## hydroxylated (-111) facet of m-HfO$_2$ bearing 2.3 terminal and 2.3 bridging OH groups plus 2.3 adsorbed H$_2$O per nm², N atom (bonded to 2 C and Hf; N-C 1.44 to 1.46 Å, N-Hf 2.04 Å) of intact adsorbed Hf(NMe2)4, coverage 0.76 per nm²
HSE06 ΔSCF on r2SCAN+rVV10 geometries results
remark: not checked against measurements; at best metastable, as a reacted form is lower; a bond of the surface opens
N 1s core-level shift with respect to N bound to 2 C and Hf in gas-phase Hf(NMe2)4: -0.58 eV

## clean GaN(10-10) slab, N atom (in H3N2; bonded to 2 H and N, and to Ga of the surface; donating an H bond to N) of the adsorbed product of the step N2H4 → NHNH2* + H* (N2H4 dissociates at a bond to H), coverage 1.01 per nm²
r2SCAN ΔSCF on r2SCAN+rVV10 geometries results
remark: not checked against measurements; the product may have lower forms
N 1s core-level shift (CLS) from the line of N with bonds to 2 H and to N in gas-phase N$_2$H$_4$: -0.27 eV
initial-state N 1s CLS vs. N with 2 H and one N as nearest neighbors in N$_2$H$_4$ vapor: 2.30 eV
N 1s BE shift due to final-state effects (ref. N bound to 2 H and N in N$_2$H$_4$ vapour): -2.57 eV